Simulation summary

tin(IV) fluoride (space group I4/mmm) was studied in r²SCAN, where its modulus of rigidity equals 41 GPa and its Young's modulus equals 98 GPa.
sodium manganese chromium selenide (Na2MnCr2Se6) (space group C2/m) was studied in r²SCAN, where its ΔEf equals -0.98 eV/atom.
zirconium boride (ZrB4) (space group P4/mbm) was studied in r²SCAN, where its modulus of rigidity equals 113 GPa and its Young's modulus equals 287 GPa.
Within r²SCAN, lithium cobalt iron sulfide (Li4CoFeS4) (space group P-42m) is found to have an atomic volume of 16.6 Å³ per atom.
Within r²SCAN, CaFIrO3 (space group Pbcn) is found to have a net magnetization of 0.00 μ_B/atom.
nickel osmium oxide (NiOsO4) (space group I41md) was studied in a test of r²SCAN+U's magnetic order (no splitting calculated) (remark: not an altermagnet), where its mean AM spin splitting at the HSE06 level equals 0.000 eV.
Mn2Ir intermetallic (space group I4/mmm) was studied in r²SCAN, where its ΔEf equals -0.39 eV/atom.
TaReOsAl (space group F-43m) was studied in r²SCAN, where its modulus of rigidity equals 126 GPa and its Young's modulus equals 328 GPa.
anti-Ruddlesden-Popper Ca4OP2 was studied in r²SCAN, where its atomic volume equals 21.6 Å³ per atom.
Within r²SCAN, beryllium oxide (space group Fdd2) is found to have a net magnetization of 0.00 μ_B/atom.
V3Fe3Sn4 (space group P-1) was studied in r²SCAN, where its ΔEf equals -0.01 eV/atom.
Ta2Mn3Co intermetallic (space group R-3m) was studied in r²SCAN, where its ΔEf equals -0.11 eV/atom.
Within r²SCAN+rVV10, niobium manganese carbide (NbMn2C2) (space group P-3) is found to have a largest atomic magnetic moment of 2.23 μ_B, a saturation magnetization of 0.90 T and an abs((N_↑ − N_↓)/(N_↑ + N_↓)) at EF of 4 %.
Within r²SCAN, SrSiF6 (space group R-3) is found to have a net magnetization of 0.00 μ_B/atom.
Within r²SCAN, As3CuMn3Ra2Te (space group P4/nmm) is found to have a ΔEf of -0.90 eV/atom.
Nb2V10Au3Hg intermetallic (space group Pmmm) was studied in r²SCAN, where its net magnetization equals 0.00 μ_B/atom.
(NO2)2Zr4(NO3)(PO4)2F11 (space group P1) was studied in r²SCAN, where its calculated density equals 2.24 g/cc and its cohesive energy Ec equals 5.21 eV/atom.
Within HSE, MgVO2 (space group R-3m) is found to have a net magnetization of 0.00 μ_B/atom.
strontium niobium molybdenum oxide (Sr2NbMoO6) (space group P21/c) was studied in r²SCAN, where its calculated band gap Eg equals 0.20 eV.
lithium magnesium hydride (LiMgH3) (space group C2/m) was studied in r²SCAN, where its compression modulus equals 30 GPa.
The (210) face of VRh intermetallic (space group Pm-3m) was studied in r²SCAN (remark: perhaps lowered by a distortion), where its surface formation energy equals 2.37 J/m^2.
Within r²SCAN+U, trititanium pentoxide (space group Cmc21) is found to have a calculated density of 3.92 g/cc. Experimentally, Ti3O5 (C2/m) has a density of 4.24 g/cm³ (298 K).
BeReN3 (space group C2/m) was studied in HSE, where its calculated band gap Eg equals 1.43 eV.
CaFeIn intermetallic (space group Cmmm) was studied in r²SCAN, where its calculated density equals 4.98 g/cc, its energy above the convex hull of competing phases equals 108 meV atom⁻¹, its cohesive energy Ec equals 3.33 eV/atom and its density of states at the Fermi energy equals 0.47 per eV per atom.
Within r²SCAN, Fe3Sc5O12 (space group P-6m2) is found to have a spin rotation per unit length along the spiral propagation direction of 720 ° per nm, a pitch length of the magnetic spiral of 5 Å and an angle away from parallel or antiparallel alignment for the spiral's nearest rotating spins of 60 deg.
yttrium manganese iron carbide (Y3MnFe2C6) (space group Amm2) was studied in r²SCAN, where its calculated density equals 5.61 g/cc, its energy above the convex hull of competing phases equals 19 meV atom⁻¹, its cohesive energy Ec equals 6.19 eV/atom and its density of states at the Fermi energy equals 0.28 per eV per atom.
copper vanadium oxide (CuV8O20) (space group Amm2) was studied in r²SCAN, where its ΔEf equals -2.39 eV/atom.
titanium ruthenium sulfide (TiRuS3) (space group P-1) was studied in r²SCAN+rVV10, where its calculated density equals 4.87 g/cc, its energy above the convex hull of competing phases equals 27 meV atom⁻¹ and its cohesive energy Ec equals 5.31 eV/atom.
barium bismuth iridium oxide (Ba3BiIr2O9) (space group C2/c) was studied in HSE, where its calculated band gap Eg equals 0.65 eV.
NaMnVF7 (space group Cc) was studied in r²SCAN+U, where its calculated band gap Eg equals 0.92 eV.
Within the RPA on the bulk modulus (on r²SCAN's orbitals), STeTh2 (space group P63/mmc) is found to have a bulk modulus K calculated within the RPA of 94 GPa.
Within PBEsol+DMFT at 600 K with a fixed double counting, Pt2NiIn (space group P4/mmm) (double counting: fixed, kelvin: 600) is found to have a magnetic-ion character at the poorer band edge in DMFT, set to 0 if gapless or if a wide band determines the gap of 0.00 %.